DFT results

According to PBE, CSi3 (P3m1) (+2.4% [0001] uniaxial strain) has a volume of 15.2 Å³ per atom. At the PBEsol+U level, WO3 (Pm-3m) shows a theoretical band gap of 1.13 eV. As measured, WO3 (P21/c) has a band gap of 2.6 eV (bulk). According to PBEsol, In3GaP2As2 (Cm) has a lattice constant a of 13.78 Å, a lattice constant b of 4.154 Å, a lattice constant c of 7.186 Å, a density of 5.133 g/cm³, a mean distance to the nearest neighbour of 2.477 Å and a β of the conventional cell of 99.92 °. At the r²SCAN level, La2Ag4MgCd (P4/mmm) shows a volume of 23.5 Å³ per atom. At the PET-OMat-S (machine-learned potential) level, SrSnO2 (P4mm) (on the lattice of BaSnO2) shows an elastic constant C11 of 47.50 GPa, an elastic constant C12 of 50.08 GPa, an elastic constant C13 of 11.32 GPa, an elastic constant C33 of 9.87 GPa and an elastic constant C44 of -1.21 GPa. At the LDA level, Ti2Rh (I4/mcm) (cell parameters taken from Zr2Rh) shows a density of states within about 0.2 eV of the Fermi level of 1.604 states/eV per atom. At the PBEsol level, ZnInGaTe4 (C2) (-1.5% (001) biaxial strain) (remark: doubtful) shows an electron effective mass of 0.40 electron masses. At the EAM (force field) level, Fe2CoNi (P4/mmm) (+2% (001) biaxial strain) shows a volume of 11.5 Å³ per atom.